{"formula": "BaZnGa2Al", "sg": "I-4m2", "xc": "r2SCAN meta-GGA", "density of states within about 0.4 eV of the Fermi level [states/eV per atom]": 0.317}
{"formula": "CaLaSe2", "sg": "I4_1/amd", "case": "phosphorus-for-selenium substitution, sublattice concentration 1/16", "xc": "DFT (PBEsol)", "density of states within about 0.4 eV of the Fermi level [states/eV per atom]": 0.371}
{"formula": "Sc2TiPt9", "sg": "P4/mmm", "case": "neutral missing platinum atom (site 3 of 4), cell size N_atoms = 24", "xc": "DFT-LDA", "density of states within about 0.4 eV of the Fermi level [states/eV per atom]": 0.536}
{"formula": "ordered Sc3SiTe1.5Se0.5", "sg": "P-1", "case": "neutral missing tellurium atom (site 2 of 2), cell size N_atoms = 36", "xc": "DFT (PBEsol)", "density of states within about 0.4 eV of the Fermi level [states/eV per atom]": 0.437}
{"formula": "TiMoCN", "sg": "P6_3mc", "xc": "DFT (PBEsol)", "density of states within about 0.4 eV of the Fermi level [states/eV per atom]": 0.617, "spin polarisation near the Fermi level [%]": 4.30, "largest spin moment on one atom [μB]": 0.363}
{"formula": "ThSi2-type YSi2", "sg": "I41/amd", "case": "Ce substituting for Y, 1 in 10", "xc": "r2SCAN meta-GGA", "density of states within about 0.4 eV of the Fermi level [states/eV per atom]": 0.564}
{"formula": "TaMo3Se8", "sg": "Pmm2", "xc": "r²SCAN-L", "density of states within about 0.4 eV of the Fermi level [states/eV per atom]": 0.314}
{"formula": "LaPdNi3B", "sg": "P6/mmm", "case": "cobalt-for-nickel substitution, sublattice concentration 1/18", "xc": "r2SCAN meta-GGA", "density of states within about 0.4 eV of the Fermi level [states/eV per atom]": 0.428}
{"formula": "Ba2IrGaN", "sg": "P4/mmm", "case": "Ru substituting for Ir, 1 in 6", "xc": "DFT (PBEsol)", "density of states within about 0.4 eV of the Fermi level [states/eV per atom]": 0.577}
{"formula": "EuCdSn", "sg": "P6_3mc", "case": "magnesium-for-tin substitution, sublattice concentration 1/12", "xc": "r2SCAN meta-GGA", "remark": "doubtful", "density of states within about 0.4 eV of the Fermi level [states/eV per atom]": 2.110}
{"formula": "CuAl5", "sg": "P4/mmm", "case": "gallium-for-aluminum substitution (site 1 of 3), sublattice concentration 1/20", "xc": "DFT-LDA", "density of states within about 0.4 eV of the Fermi level [states/eV per atom]": 0.345}
{"formula": "Sc2SbSe", "sg": "Pnma", "xc": "DFT (PBEsol)", "density of states within about 0.4 eV of the Fermi level [states/eV per atom]": 0.502, "shear modulus (Hill average) [GPa]": 45.86, "Young's modulus (Hill average) [GPa]": 115.0, "Poisson's ratio (Hill average)": 0.253, "longitudinal speed of sound in a polycrystal [km/s]": 5.091, "transverse speed of sound in a polycrystal [km/s]": 2.925}